| formula | space group | system | theory | remark | result |
|---|---|---|---|---|---|
| corundum-type In₂O₃ | - | Li at the In position (Li_In), 1-in-12 replacement | DFT-PBEsol | - | net spin moment of the cell 2 μB; largest spin moment on one atom 0.319 μB |
| ordered LaP₀.₂₅Sb₀.₇₅ | Cmmm | - | MGGAC | - | density of states within about 0.4 eV of the Fermi level 0.096 states/eV per atom |
| Sn₆AuNi₃ | R-3m | (11-20) slab, 4.3 Å thick film | MACE-MPA-0 (machine-learned potential) | - | surface energy 0.65 J/m² |
| TiLu₂O₅ | Cmcm | - | SCAN+rVV10 | doubtful: it includes the strain energy of another functional's geometry | energy of formation -3.73 eV per atom |
| AlAg₇ | Fm-3m | - | DFT-HSE06 | doubtful | density of states within about 0.4 eV of the Fermi level 0.203 states/eV per atom |
| PdGaF6 | P-1 | neutral Ga vacancy, 32-atom cell | SOGGA | - | density of states within about 0.4 eV of the Fermi level 0.478 states/eV per atom |
| SrO₃ | Aea2 | (100) slab, 17.6 Å thick film | DFT-r2SCAN | - | calculated smallest direct gap 2.837 eV |
| ZnAl3 | C2/m | (010) surface, 4.2 Å film | DFT-HSE06 | - | calculated band gap 0.00 eV |